compound; space group; theory; lowest optical phonon frequency at Γ (imaginary shown as negative) [cm^-1]
rhombohedral BiSbI6; R3, No. 146; PBE+D3(BJ); 35.13